r2SCAN+rVV10 gives LiXe3F12As (space group P2_1) a calculated least direct gap with spin-orbit coupling of 3.48 eV. r2SCAN+rVV10 with HSE06 band edges predicts that a native aluminum interstitial in SnAl4Se7 (space group Pc) (remark: further charges may be stable) has a transition level above valence band (+3/+2) of 0.78 eV, a transition level below conduction band (+3/+2) of 2.44 eV, a transition level above valence band (+2/+1) of 1.04 eV, a transition level below conduction band (+2/+1) of 2.17 eV, a transition level above valence band (+1/-1) of 2.51 eV and a transition level below conduction band (+1/-1) of 0.70 eV. r2SCAN predicts that Sn3La5(100) (space group I4/mcm) (La-terminated, with Sn beneath) has a moment within spheres of topmost atoms (La) of 0.34 μB. r2SCAN+rVV10 predicts that ZnBa2As2(011) (space group Ibam) (As-terminated, with Ba beneath, from the bulk band edges) has an electron affinity of 2.75 eV. HSE06 gives an yttrium monovacancy in 2H delafossite CuYO2 a transition level above valence band (-2/-3) of 1.07 eV and a transition level below conduction band (-2/-3) of 2.88 eV. r2SCAN+U gives SrCaCoP2O8(01-1) (space group P-1) (terminated by 2 O, with O beneath) a filled surface states above valence top of 0.11 eV and a tensile surface stress averaged over directions of 1.0 N/m. HSE06 predicts that sulfur at the fluorine position in TaBaF7 (space group Pa-3) (site 24d at 0.05 0.12 0.26) (remark: further charges may be stable) has a transition level above valence band (+3/+1) of 3.28 eV, a transition level below conduction band (+3/+1) of 4.79 eV, a transition level above valence band (+1/0) of 3.89 eV, a transition level below conduction band (+1/0) of 4.17 eV, a transition level above valence band (0/-1) of 4.86 eV and a transition level below conduction band (0/-1) of 3.21 eV. r2SCAN predicts that the (100) surface of ScF3 (space group Pm-3m) (ending in half a plane of F over ScF2) has a filled surface states above valence top of 1.05 eV and a tensile surface stress averaged over directions of 0.4 N/m.